Simulation summary

With HSE03, we obtain for hexagonal Y3TiO6 (P-62m, hexagonal) (under biaxial strain of +2% in the (0001) plane, other dimensions fixed) a net spin moment of 0.09 μB per atom.

Calculations on MgCd2CoO4 (Cm) (-4.5% uniaxial strain along [001], other dimensions held) with HSEsol yield a net spin moment of 0.00 μB per atom.

With PBE, we obtain for rhombohedral Bi2FeAlO6 (R3, rhombohedral) (ε_biax = +0.8% in the (11-20) plane) a net spin moment of 0.50 μB per atom.

With PBE, we obtain for L12 Fe3Pt a net spin moment of 2.14 μB per atom. Experimentally, Fe3Pt (Pm-3m) has a saturation moment per atom of 2.24 μB (Cu3Au type, 0 K, ordered state).